Simulation summary

- tetragonal Hf$_5$Ru$_4$Pd (P4/mmm): r2SCAN meta-GGA formation enthalpy -0.80 eV atom⁻¹
- rhombohedral RbInI$_4$ (R3c): r2SCAN+rVV10 shifted to the HSE06 gap static refractive index n(0) 1.96, high-frequency dielectric constant 3.84, index of refraction at 589 nm 2.04, zero-frequency electronic birefringence Δn(0) 0.012, birefringence (λ = 589 nm) 0.018, reciprocal dispersive power 14
- tetragonal potassium hexachloroniobate(IV) (P4/mnc): HSE06 hybrid DFT largest sphere-integrated Nb moment magnitude 0.64 μ_B
- orthorhombic Pd$_4$SnTe (Cmcm): r2SCAN meta-GGA main component V$_{zz}$ of the EFG tensor at Sn 5.68 ×10²¹ V/m², asymmetry parameter of the electric field gradient at Sn 0.10, main component V$_{zz}$ of the EFG tensor at Te 7.16 ×10²¹ V/m², asymmetry parameter of the electric field gradient at Te 0.37
- hexagonal Zr$_2$PdAs$_2$ (P6$_3$/mmc): r2SCAN meta-GGA Drude plasma frequency 2.18 eV, r.m.s. Fermi speed 4.91 ×10⁵ m/s, ρ·λ 54.6 ×10⁻¹⁶ Ω m², plasma frequency along the direction where it is lowest 2.17 eV, ω$_p$,max 2.19 eV, ρλ product along the best axis 54.0 ×10⁻¹⁶ Ω m²
- HfTi5Mn4 (P4/mmm): r2SCAN meta-GGA unscreened Drude plasma energy 3.99 eV, minimum unscreened plasma energy over polarizations 2.22 eV, first (lowest) plasmon energy 9.58 eV, solar energy absorption of an opaque layer 42 %, daylight transmittance of a 10 nm film 26 %, spectral extent of optical hyperbolicity 0.00 eV
- monoclinic Sr$_2$GdOsO$_6$ (P2$_1$/c): r2SCAN meta-GGA net spin moment 0.00 Bohr magnetons per atom
- trigonal PdSb$_2$O$_6$ (P321): r2SCAN meta-GGA average volume per atom 11.6 Å3/atom
- tetragonal V$_4$W$_5$Cr (P4/mmm): r2SCAN meta-GGA Bader volume averaged over V sites 10.1 Å3, Bader volume averaged over W sites 18.3 Å3, Bader volume averaged over Cr sites 11.0 Å3
- hexagonal Y$_6$NiBi$_2$ (P$\bar{6}$2m): r2SCAN+rVV10 number of electrons in occupied 6p states per Bi atom 3.8, Bi 6p-band center vs. E$_F$ (occupied states) -3.11 eV
- rhombohedral Na$_8$PaO$_6$ (R$\bar{3}$): r2SCAN+rVV10 total DOS at the Fermi energy calculated with SOC 0.09 per eV per atom
- rhombohedral Sr$_3$FeScO$_6$ (R$\bar{3}$c): r2SCAN+U E$_{hull}$ 11 meV/atom, ρ 5.07 g/cc
- monoclinic WO(AsO$_4$) (C2/c): HSE06 hybrid DFT theoretical E$_g$^dir 1.12 eV
- monoclinic C$_{12}$H$_{16}$FeN$_2$O$_8$ (C2/m): r2SCAN+rVV10 H–O nearest-neighbor distance 0.98 Å, H–C nearest-neighbor distance 1.08 Å, C–O nearest-neighbor distance 1.26 Å, N–C nearest-neighbor distance 1.34 Å, first-neighbor distance r(C–C) 1.38 Å, Fe–O nearest-neighbor distance 2.12 Å
- rhombohedral Y$_2$PtTe (R$\bar{3}$m): r2SCAN+rVV10 modulus of elasticity in shear 31.9 GPa, Young's modulus (Y) 83.6 GPa, lateral contraction ratio ν 0.31, ρ 7.77 g/cc, bulk modulus B 73.0 GPa, universal anisotropic index 0.89
- tetragonal La$_2$PoO$_2$ (I4/mmm): r2SCAN meta-GGA effective mass of electrons 1.70 mₑ